DFT results

[DFT-HSE06] wurtzite GaN (P63mc), Ca(Ga), lowest formation energy configuration for each q (remark: not checked against measurements): lowest principal value of the force dipole tensor at defect charge q = 0 (positive when it dilates the crystal) = 12.2 eV, middle principal value of the elastic dipole tensor Pij at q = 0 (positive = expands the crystal) = 14.9 eV, elastic dipole tensor, max. principal value (q = 0, > 0 for expansion) = 15.2 eV
[RPBE ΔSCF on r2SCAN+rVV10 geometries] clean (110)-oriented RuAl surface, F atom (bonded to Ti) of intact adsorbed TiF4, adsorbate coverage of 1.00 per nm² (remark: not checked against measurements): F 1s binding energy plus the adsorbate-free surface's work function minus the 1s binding energy of F bonded to Ti in gaseous TiF4 = -4.10 eV